Computed values

When a Sn-for-Hf substitution in ScHfN₂ [P4/mmm, #123] (1 in 8) is calculated with HSE06, the substitution energy is 6.7 eV.
We ran HSE06 on an Al-for-In substitution in In₄Ga₂As₅Sb [P2, #3] (1 in 8) (remark: doubtful: it includes the strain energy of another functional's geometry) and found that its substitution energy is -0.4 eV.
We ran HSE06 on Zn substituting for Al (next to 12 Al) in NiAl7 [Fm-3m] (1 in 28) and found that its substitution energy is 0.3 eV.
When a Zn-for-Mn substitution (next to 6 Al and 6 Mn) in γ2-Mn₅Al₈ (1 in 10) is calculated with PBEsol (remark: doubtful), the substitution energy is 0.9 eV.
We ran LDA on Na substituting for Ca in a sheet of CaS2O6 (1 in 4) (remark: doubtful: it includes the strain energy of another functional's geometry) and found that its substitution energy is 5.6 eV.
We ran SevenNet-l3i5 (machine-learned potential) on As substituting for O (4-fold site) in In2Si2O7 [Fd-3m] (1 in 28) and found that its substitution energy is 7.1 eV.
We ran SCAN on an In-for-B substitution (next to 2 C) in rhombohedral B₁₃C₂ (1 in 26) (remark: doubtful: it includes the strain energy of another functional's geometry) and found that its substitution energy is 2.9 eV.
When Hf substituting for Ti (next to 12 Nb and 2 Ti) in Ti3Nb13 [Amm2] (1 in 6) is calculated with SOGGA (remark: doubtful: it includes the strain energy of another functional's geometry), the substitution energy is 0.1 eV.
We ran r2SCAN on an As-for-S substitution (next to 1 Hg and 3 Zn) in Cd₂HgZn₃S₆ [P3m1, #156] (1 in 18) and found that its substitution energy is 2.2 eV.
When Fe substituting for Co (next to 8 Co and 4 Rh) in Rh4Co5 [I4/mmm] (1 in 15) is calculated with r2SCAN+rVV10, the substitution energy is -0.1 eV.
When a Sn-for-As substitution (site 2 of 2) in In₄As₃Sb [P-4m2, #115] (1 in 12) is calculated with r2SCAN, the substitution energy is 1.5 eV.
When Cu substituting for Si in 1T-SiTe2 [P-3m1] (1 in 9) is calculated with HSE06 (remark: doubtful: it includes the strain energy of another functional's geometry), the substitution energy is 0.3 eV.
We ran WC on Sb substituting for S (next to 2 Cr) in LaCrS3 [Pnma] (1 in 24) (remark: doubtful: it includes the strain energy of another functional's geometry) and found that its substitution energy is 2.9 eV.
When Ru substituting for In in InN [F-43m] (1 in 16) is calculated with MACE-MPA-0 (machine-learned potential), the substitution energy is 2.6 eV.
We ran PBEsol+D3(BJ) on an As-for-Te substitution (site 1 of 4) in Cd₃STe₂ [P1, #1] (1 in 8) (remark: doubtful: it includes the strain energy of another functional's geometry) and found that its substitution energy is 1.1 eV.
We ran SevenNet-l3i5 (machine-learned potential) on Ag substituting for Pd (site 3 of 4) in Pd20Te7 [R-3] (1 in 20) and found that its substitution energy is 0.2 eV.
When Pt substituting for Ir (5-fold site) in LaIr2SnGe [Cmme] (1 in 12) is calculated with r2SCAN, the substitution energy is -0.8 eV.
When Nb substituting for W in WP2 [C2/m] (1 in 12) is calculated with r2SCAN, the substitution energy is -1.0 eV.
When a Zn-for-Ga substitution in a sheet of GaBNP (1 in 8) is calculated with r2SCAN, the substitution energy is 1.3 eV.
We ran optB86b-vdW on a W-for-Se substitution (site 1 of 3) in HfSe₃ [P2₁/m, #11] (1 in 24) (remark: doubtful: it includes the strain energy of another functional's geometry) and found that its substitution energy is 1.6 eV.
We ran PET-OMat-S+D3(BJ) (machine-learned potential) on Pb substituting for In (site 2 of 2) in In2Al5As5Sb2 [Cm] (1 in 6) and found that its substitution energy is 1.1 eV.
When Cl substituting for S (next to 2 Cd and 2 Zn) in Cd3Zn3S2Se4 [Pm] (1 in 4) is calculated with LDA (remark: doubtful: it includes the strain energy of another functional's geometry), the substitution energy is 0.9 eV.
When Ni substituting for Fe in Ta4FeP [P4/mcc] (1 in 4) is calculated with HSE06, the substitution energy is -1.7 eV.
We ran HSE06 on Be substituting for Ni (14-fold site) in Ti3Ni4 [R-3] (1 in 16) (remark: doubtful: it includes the strain energy of another functional's geometry) and found that its substitution energy is 0.2 eV.